Calculated properties

- the reaction Rh(C2H4)2(acac)* → Rh(CH3C(O)CHC(CH2)O)(C2H4)2* + H* on Rh(111) precovered with 10.2 O per nm², 1.57 nm² cell, acac: acetylacetonate: harmonic transition-state theory on optB88-vdW//rev-vdW-DF2 (remark: the same calculation in rev-vdW-DF2 missed its lab check on clean surfaces' barriers; includes a transfer of charge that depends on the cell, and is probably overstated; may be too fast, as any rise to the separated fragments isn't counted) log10(k1/s⁻¹), forward step, T = 200 °C -0.3, log10(k1/s⁻¹), forward step, T = 300 °C 1.9, log10(k1/s⁻¹), forward step, T = 400 °C 3.5
- the reaction Ru(cyclo[CCHCHCHCH])* → Ru* + cyclo[CCHCHCHCH]* on Ru(0001): harmonic transition-state theory on RPBE//rev-vdW-DF2 (remark: an adsorbate's ring lies on the surface, and has nearly left its metal) log10(k1/s⁻¹), forward step, T = 200 °C 5.0, log10(k1/s⁻¹), forward step, T = 300 °C 6.5, log10(k1/s⁻¹), forward step, T = 400 °C 7.5
- the reaction CHCF2* → CCF2* + H* on Ir(100): harmonic transition-state theory on optB88-vdW//rev-vdW-DF2 (remark: the same calculation in rev-vdW-DF2 missed its lab check on barriers; the saddle has no imaginary mode on a rigid slab) log10(k1/s⁻¹), forward step, T = 200 °C 5.7, log10(k1/s⁻¹), forward step, T = 300 °C 7.0, log10(k1/s⁻¹), forward step, T = 400 °C 7.9, base-10 logarithm of the per-site reverse rate constant in s⁻¹ at 300 °C and unit coverages 4.2
- H₂O* dissociation to OH* and H* on the PhEt-covered Mo(110) surface (1.7 PhEt/nm²), 1.75 nm² cell, PhEt: ethylbenzene: harmonic transition-state theory on optB88-vdW//rev-vdW-DF2 (remark: the same calculation in rev-vdW-DF2 missed its lab check on clean surfaces' barriers; the search may have missed a lower arrangement of the layer) log10(k1/s⁻¹), forward step, T = 200 °C 8.9, log10(k1/s⁻¹), forward step, T = 300 °C 9.5, log10(k1/s⁻¹), forward step, T = 400 °C 10.0, base-10 logarithm of the per-site reverse rate constant in s⁻¹ at 300 °C and unit coverages -2.6